Simulation summary

Q: What does GGA-PBEsol give for MgCuP (P4/nmm)?
A: The V/N is 15 Å^3/atom.

Task: estimate the PET-OMat-S (machine-learned potential) result for CuAl5 (P2/m).
Answer: min. optical phonon freq. at Γ (imag. as negative) 85.51 cm-1

Q: What does GGA-PBEsol give for LiScCuAl (F-43m)?
A: The Poisson's ratio (Voigt–Reuss–Hill average) is 0.188, the polycrystalline longitudinal sound velocity is 6.641 km s⁻¹, the polycrystalline transverse sound velocity is 4.118 km s⁻¹ and the Debye temperature from elastic constants is 551.0 K.

Q: What does HSE give for CaLaPtCu (Amm2)?
A: The electronic DOS in a window of about ±0.2 eV centered on the Fermi energy is 0.559 states/eV per atom and the mean carrier speed at the Fermi energy is 4.146 10⁵ m/s.

Task: estimate the r²SCAN result for Cs2NaIrCl6 (Fm-3m).
Answer: direction-averaged hole mass m_h (harmonic mean) 2.847 m_0 and Γ-point frequency of the computational cell's topmost phonon branch 326.9 cm-1

Q: What does EAM (force field) give for FeNi3Al4 (P4/mmm) (ε_biax = +2.4% in the (100) plane)?
A: The V/N is 14 Å^3/atom.

Task: estimate the GGA-PBEsol result for NaLi5Cl3Br3 (P1).
Answer: heat of formation -1.7 eV per atom

Task: estimate the GGA-PBEsol result for Pb6Se5Te (C2/m).
Answer: heat of formation -0.5 eV per atom